Computed values

| Compound | Symmetry | System | Functional | Remark | Result |
|---|---|---|---|---|---|
| orthorhombic Sr₂ZnAsP | Cmc2₁ | - | r2SCAN and r2SCAN+rVV10 | - | electronic contribution to the dielectric constant 8.61; lattice contribution to the static dielectric constant 8.75; refractive index 2.93; birefringence Δn 0.081; reflectivity below the band gap 0.242; α_el 22.1 Å³ per formula unit |
| orthorhombic HfP₂ | Pnma | - | HSE06 + SOC | - | Seebeck coefficient S of the undoped material at 300 K 1 μV K⁻¹; Seebeck coefficient S of the undoped material at 600 K 2 μV K⁻¹; Seebeck coefficient S of the undoped material at 900 K 0 μV K⁻¹ |
| orthorhombic Ba₂MgAsP | Cmc2₁ | 600 K | r2SCAN+rVV10 | - | phonon frequency at which cumulative κ_lat reaches 50% of the total 37 1/cm; phonon frequency at which cumulative κ_lat reaches 90% of the total 140 1/cm |
| triclinic CuTiO₃ | P-1 | 600 K | r²SCAN | - | a-axis lattice thermal conductivity 5.1 W m-1 K-1; lattice thermal conductivity along the b axis 5.1 W m-1 K-1; lattice thermal conductivity κ_l in the c direction 5.0 W m-1 K-1 |
| Ru2SeS3 | P21 | - | r²SCAN | - | refractive index n for polarisation along θ = 47° from z, φ = 0° from x 3.849; index of refraction for b-polarized light 3.868; refractive index n for polarisation along θ = 43° from z, φ = 180° from x 3.898 |
| triclinic Zn₂(HPO₃)₂·5H₂O | P-1 | mobile holes (h⁺) | r2SCAN + SOC | The holes are so heavy that they may hop rather than move in bands, which the calculation assumes | thermoelectric power at 600 K and a carrier density of 1e+18 cm⁻³ 776 μV K⁻¹; thermoelectric power at 600 K and a carrier density of 1e+19 cm⁻³ 577 μV K⁻¹; thermoelectric power at 600 K and a carrier density of 1e+20 cm⁻³ 379 μV K⁻¹; thermoelectric power at 600 K and a carrier density of 1e+21 cm⁻³ 178 μV K⁻¹ |
| rhombohedral Ca₄MgSe₅ | R-3m | mobile holes (h⁺) | r2SCAN + SOC | - | thermoelectric power at 600 K and a carrier density of 1e+18 cm⁻³ 575 μV K⁻¹; thermoelectric power at 600 K and a carrier density of 1e+19 cm⁻³ 378 μV K⁻¹; thermoelectric power at 600 K and a carrier density of 1e+20 cm⁻³ 191 μV K⁻¹; thermoelectric power at 600 K and a carrier density of 1e+21 cm⁻³ 70 μV K⁻¹ |
| tetragonal Ca₂CrNbO₆ | I4/m | - | r2SCAN+U | has imaginary modes; without LO-TO splitting | highest phonon wavenumber at q = 0 (without LO–TO splitting) 840 1/cm |
| hexagonal Pr₃UO₆Cl₃ | P6₃/m | - | r²SCAN | - | 1D u_rms(Pr) at 0 K 0.034 Å; 1D u_rms(U) at 0 K 0.027 Å; 1D u_rms(O) at 0 K 0.057 Å; 1D u_rms(Cl) at 0 K 0.057 Å |
| orthorhombic Ta₂Pt₃S₈ | Pbam | - | r²SCAN | - | % change in a per 1% change in cell volume 0.55; relative change in lattice constant b (%) for a volume expansion of 1% 0.34; percent change in lattice parameter c per 1% change in volume 0.11 |
| orthorhombic AgInTeS | I2₁2₁2₁ | - | r2SCAN+rVV10 | - | distance to the convex hull 44 meV/atom; atomization energy per atom 3.26 eV atom⁻¹; ρ 5.59 g cm⁻³; E_form (SOC) -0.409 eV atom⁻¹ |
| orthorhombic Al₂GeO₅ | Cmcm | - | r²SCAN | - | averaged Al self-IFC 333 N/m; averaged Ge self-IFC 477 N/m; averaged O self-IFC 302 N/m |
| triclinic CuIrF₆ | P-1 | - | PBEsol+U | - | static k value 6.4 |
| tetragonal Cu₂MoSe₄ | P-42m | - | r2SCAN+rVV10 | - | constant-volume specific heat capacity at 298 K 0.303 J g⁻¹ K⁻¹ |
| Ga2GeO4 | Ama2 | electrons | r2SCAN + SOC | - | peak relaxation-time-normalized power factor at 300 K 18 ×10¹⁰ W/(m K² s); peak relaxation-time-normalized power factor at 600 K 40 ×10¹⁰ W/(m K² s); peak relaxation-time-normalized power factor at 900 K 52 ×10¹⁰ W/(m K² s) |
| Zr6GaBi2 | P-62m | - | r²SCAN | - | ω_p 1.8 eV; rms Fermi velocity √⟨v_F²⟩ 0.28 ×10⁶ m/s; Fermi-level density of states g(E_F) summed over spin 0.37 per eV per atom; λ 0.20; transport EPC parameter 0.19; phonon energy at 50% of the integrated transport EPC strength λ_tr 18 meV |